Experiment gives Ge0.25Si0.75 (alloy, amorphous) a thermal conductivity of 0.76 W/(m K) (298 K, cross-plane, sputtered film). Calculations on ordered Ge0.25Si0.75 (No. 115) with Boltzmann equation in r²SCAN yield a fraction of the phonon thermal conductivity carried by interband tunneling at 300 K (r2SCAN BTE) of 0.00 %, a κph anisotropy (most conductive over least conductive direction) at T = 300 K in r2SCAN of 1.32, a lattice thermal conductivity along the least conductive direction at 300 K (r2SCAN) of 69.92 W m-1 K-1, an average frequency-normalised phonon broadening at 300 K at the r2SCAN level of 0.3 % and an orientation-averaged phonon thermal conductivity at 300 K from r²SCAN Boltzmann transport calculations of 84.96 W m-1 K-1.
Calculations on Cu2ZnGeTeS3 (No. 8) with Boltzmann equation in r²SCAN yield a fraction of the phonon thermal conductivity carried by interband tunneling at 300 K (r2SCAN BTE) of 1.76 %, a ratio of largest to smallest principal lattice thermal conductivity at 300 K from the phonon Boltzmann equation at the r²SCAN level of 1.25, a κ_lat along the lowest-conductivity axis (T = 300 K, BTE, r²SCAN) of 5.82 W m-1 K-1, a mean phonon Γ/ω at 300 K (r2SCAN BTE) of 2.70 % and an orientation-averaged phonon thermal conductivity at 300 K from r²SCAN Boltzmann transport calculations of 6.49 W m-1 K-1.
Calculations on Cu2CdGeTe3Se (No. 8) with Boltzmann equation in r²SCAN+rVV10 yield a fraction of the phonon thermal conductivity carried by interband tunneling at 300 K (r2SCAN BTE) of 2.00 %, a ratio of largest to smallest principal lattice thermal conductivity at 300 K from the phonon Boltzmann equation at the r²SCAN level of 1.22, a κ_lat along the lowest-conductivity axis (T = 300 K, BTE, r²SCAN) of 3.71 W m-1 K-1, a mean phonon Γ/ω at 300 K (r2SCAN BTE) of 2.20 % and a mean phonon thermal conductivity κph at 300 K calculated using r2SCAN with van der Waals corrections of 4.16 W m-1 K-1.
Calculations on ErAgTe2 (No. 113) with Boltzmann equation in r²SCAN+rVV10 yield a fraction of the phonon thermal conductivity carried by interband tunneling at 300 K (r2SCAN BTE) of 12.25 %, a ratio of largest to smallest principal lattice thermal conductivity at 300 K from the phonon Boltzmann equation at the r²SCAN level of 1.05, a κ_lat along the lowest-conductivity axis (T = 300 K, BTE, r²SCAN) of 1.20 W m-1 K-1, a mean phonon Γ/ω at 300 K (r2SCAN BTE) of 4.81 % and a mean phonon thermal conductivity κph at 300 K calculated using r2SCAN with van der Waals corrections of 1.24 W m-1 K-1.